Calculated properties

At the optB88-vdW//rev-vdW-DF2 level, acac ligand detachment from Ru(acac)3* to give Ru(acac)2* + acac* on Ru(101̄5) with O preadsorbed at 5.9 × 10¹⁴ atoms/cm² (1.69 nm² cell, acac: acetylacetonate) (remark: the same calculation in rev-vdW-DF2 missed its lab check on clean surfaces' barriers; the layer rearranges into a higher form than its reference, and a lower one may exist; the search may have missed a lower arrangement of the layer; the clean surface was searched harder than the layer) shows a coverage-induced shift of the transition-state energy from its clean-surface value, both relative to the gas phase of 2.10 eV. According to r²SCAN+rVV10//rev-vdW-DF2, bond cleavage in BH₃* to yield BH₂* and H* on Rh(211) with an acetylacetonate adlayer of 1.7 ligands nm⁻² (1.78 nm² cell, acac: acetylacetonate) (remark: the same calculation in rev-vdW-DF2 missed its lab check on clean surfaces' barriers; the slab's lower magnetic state isn't used; the clean surface's cell may differ in width) has a coverage-induced shift of the transition-state energy from its clean-surface value, both relative to the gas phase of -0.14 eV. At the r²SCAN+rVV10//rev-vdW-DF2 level, CH₃CHCH₂(ads) → CH₂CHCH₂(ads) + H(ads) on Ir(211) at a CO precoverage of 7.3 nm⁻² (cell cross-section 1.09 nm^2) (remark: the same calculation in rev-vdW-DF2 missed its lab check on clean surfaces' barriers; the layer has a lower arrangement that the search missed; the barrier may be too high, as the path starts above the reactants' lowest state; the layer rearranges into a higher form than its reference, and a lower one may exist) shows a coverage-induced shift of the transition-state energy from its clean-surface value, both relative to the gas phase of 0.82 eV. According to optB88-vdW//rev-vdW-DF2, the reaction SiH3N(CH3)2* → N(CH3)2* + SiH3* on Si-terminated C54-TiSi2(111) precovered with 3.9 (Cp) per nm² (cell cross-section 1.82 nm^2) (remark: the same calculation in rev-vdW-DF2 missed its lab check on clean surfaces' barriers; the layer has a lower arrangement that the search missed; the surface itself rearranges; the layer rearranges into a higher form than its reference, and a lower one may exist; getting through the layer probably has a higher barrier; it binds differently on the clean surface; the clean surface's cell may differ in width; the clean surface's value is doubtful) has a coverage-induced shift of the transition-state energy from its clean-surface value, both relative to the gas phase of 1.28 eV.